Cr<sub>2</sub>Se<sub>2</sub>BrCl [Pmm2, orthorhombic] by r²SCAN+rVV10 => electron effective mass 0.61 m_e
Ce<sub>3</sub>Pd<sub>20</sub>Ge<sub>6</sub> [Fm-3m, cubic] by r2SCAN meta-GGA => mean Bader basin volume (Ce) 19.0 Å³, mean Bader basin volume (Pd) 17.8 Å³, mean Bader basin volume (Ge) 12.4 Å³
ordered Hf<sub>0.5</sub>Ti<sub>0.5</sub>P [P-6m2, hexagonal] by r2SCAN meta-GGA => reflectance (450 nm) 42 %, reflectance (550 nm) 50 %, reflectance (633 nm) 53 %, reflectance (650 nm) 53 %
Ca<sub>2</sub>InMoO<sub>6</sub> [P2<sub>1</sub>/c, monoclinic] by r²SCAN+U => distance to the next valence band of its spin 0.00 eV
Sr<sub>4</sub>Hf<sub>3</sub>TiO<sub>12</sub> [P-1, triclinic] by r2SCAN meta-GGA => energy above hull 12 meV/atom, cohesive energy 6.84 eV/atom, density 7.07 g/cm³, formation energy with spin-orbit coupling -3.589 eV/atom
Pb(PF6)F [P-1] by r²SCAN+rVV10 shifted to the HSE06 gap => refractive index at 589 nm (at 22° from b) 1.58, refractive index at 589 nm (at 51° from c) 1.61, refractive index at 589 nm (at 22° from a) 1.62
Sr<sub>4</sub>Bi<sub>2</sub>O [I4/mmm, tetragonal] by GW (G0W0 from r²SCAN) => calculated band gap 1.89 eV
Sc3IrO [R-3c] by r2SCAN meta-GGA => elastic constant (C11) 218 GPa, elastic constant (C12) 100 GPa, elastic constant (C13) 83.3 GPa, elastic constant (C33) 229 GPa, elastic constant (C44) 38.3 GPa, elastic constant (C14) 12.2 GPa
PaI<sub>2</sub>Br<sub>2</sub> [Pbam, orthorhombic] by r²SCAN+rVV10 => site moments (Pa) 0.87 μB
Ca<sub>2</sub>YZn<sub>4</sub>Si<sub>4</sub> [Immm, orthorhombic] by r2SCAN meta-GGA => volume 19.0 Å³/atom
Ba2Pu2O7 [Imma] by r²SCAN+U => magnetic moment 0.55 μB/atom
BaVMoO<sub>6</sub> [C2, monoclinic] by HSE06 hybrid DFT => calculated least direct gap 2.65 eV
YScO3 [P63/mmc] by r2SCAN meta-GGA => shear modulus 75.4 GPa, Young's modulus 196 GPa, Poisson ratio 0.30, density 4.47 g/cm³, hydrostatic bulk modulus 164 GPa, universal anisotropy index 0.12 [experimental value: YScO3 (perovskite, Pnma): density = 4.931 g/cm³ (from unit-cell volume)]
Ba2PdGa3 [Fmmm] by r2SCAN meta-GGA => formation energy -0.58 eV/atom
MnPaTeS<sub>2</sub> [P2<sub>1</sub>/m, monoclinic] by r2SCAN meta-GGA => formation energy -1.33 eV/atom
Cs2NaMnO4 [P21/m] by r²SCAN+U => mean Bader charge (Cs) 0.85 e, mean Bader charge (Na) 0.88 e, mean Bader charge (Mn) 1.93 e, mean Bader charge (O) -1.13 e
LaMnGe<sub>2</sub> [P2<sub>1</sub>/m, monoclinic] by r2SCAN meta-GGA => volume 21.4 Å³/atom
Sr<sub>3</sub>Cu<sub>4</sub>Zn<sub>2</sub> [C2/m, monoclinic] by r2SCAN meta-GGA => mean Bader basin volume (Sr) 21.5 Å³, mean Bader basin volume (Cu) 22.2 Å³, mean Bader basin volume (Zn) 22.9 Å³
K<sub>2</sub>CuAuBr<sub>6</sub> [I4/mmm, tetragonal] by r²SCAN+rVV10 => energy above hull 22 meV/atom, cohesive energy 2.84 eV/atom, density 4.59 g/cm³, formation energy with spin-orbit coupling -0.968 eV/atom
Ge2VO6 [P21/c] by r²SCAN+U => effective density of valence states at 300 K 3.3e+20 per cm³, distance to the next valence band of its spin 0.00 eV, distance to the valence top of the other spin 1.50 eV
Y<sub>6</sub>Te<sub>3</sub>Se<sub>2</sub>S [C2/m, monoclinic] by r²SCAN+rVV10 => volume 25.8 Å³/atom
SrSnSe<sub>2</sub> [Cm, monoclinic] by r²SCAN+rVV10 => electron mass (along b) 0.11 m_e, electron mass (along a) 0.21 m_e, electron mass (along c) 0.97 m_e
LuMo<sub>2</sub>O<sub>7</sub>F [P2/c, monoclinic] by r2SCAN meta-GGA => mean Bader charge (Lu) 2.34 e, mean Bader charge (Mo) 2.82 e, mean Bader charge (O) -1.03 e, mean Bader charge (F) -0.79 e
Nb<sub>7</sub>Ru<sub>6</sub>B<sub>8</sub> [P6/m, hexagonal] by r2SCAN meta-GGA => plasma frequency 2.46 eV, rms Fermi velocity 2.58 ×10⁵ m/s, resistivity times mean free path 24.2 ×10⁻¹⁶ Ω m², lowest plasma frequency 1.70 eV, highest plasma frequency 3.51 eV, resistivity times mean free path along best axis 12.9 ×10⁻¹⁶ Ω m²
SrCuPuS3 [Cmcm] by r2SCAN meta-GGA => formation energy -1.82 eV/atom
BaCoO<sub>2</sub> [P3<sub>1</sub>21, trigonal] by r²SCAN+U => gap slope with pressure -1.3 meV/GPa, calculated gap slope with log volume 0.12 eV, calculated least direct gap slope with log volume 0.12 eV, log moment slope with log volume 0.14, hydrostatic bulk modulus 90.7 GPa
Bi2SnS4 [Pnma] by r²SCAN shifted to the HSE06 gap with spin–orbit coupling => refractive index at long wavelengths 4.02, electronic permittivity 16.2, refractive index at 589 nm 4.54, birefringence at long wavelengths 0.396, birefringence at 589 nm 0.491, onset of direct absorption at 1 per μm 0.92 eV
SrZn2AlSn [I4mm] by r2SCAN meta-GGA => plasma frequency 4.57 eV, rms Fermi velocity 8.73 ×10⁵ m/s, resistivity times mean free path 21.7 ×10⁻¹⁶ Ω m², lowest plasma frequency 3.41 eV, highest plasma frequency 5.05 eV, resistivity times mean free path along best axis 18.6 ×10⁻¹⁶ Ω m²
Rb<sub>4</sub>YAc<sub>3</sub>O<sub>8</sub> [R-3m, rhombohedral] by r2SCAN meta-GGA => energy above hull 28 meV/atom, cohesive energy 5.30 eV/atom, density 6.34 g/cm³, formation energy with spin-orbit coupling -2.771 eV/atom
tetragonal tungsten bronze Sr<sub>3</sub>Nb<sub>5</sub>O<sub>15</sub> by r2SCAN meta-GGA => states at the Fermi level 0.11 per eV per atom
TaCo4Au [F-43m], 197Au Mössbauer spectrum by r2SCAN meta-GGA => quadrupole splitting (Au) 0.00 mm/s
RbLi7Ge8 [P63mc] by r2SCAN meta-GGA => electrons per atom (filled shells, Rb 4p) 6.0, band centre from the valence band top (filled shells, Rb 4p) -12.42 eV, electrons per atom (filled shells, Ge 4s) 1.5, band centre from the valence band top (filled shells, Ge 4s) -7.84 eV, electrons per atom (filled shells, Ge 4p) 3.1, band centre from the valence band top (filled shells, Ge 4p) -2.54 eV